Calculated properties

Q: What does MACE-MPA-0 (machine-learned potential) give for a (110)-oriented surface of vacancy-ordered double perovskite caesium hexachloroplumbate(IV) (11.5 Å film)?
A: The surface energy is 0.06 J m-2.

Task: estimate the PET-OMat-S (machine-learned potential) result for a (110)-oriented surface of Hf3C2N (I4/mmm, no. 139) (9.1 Å film).
Answer: surface energy 1.50 J m-2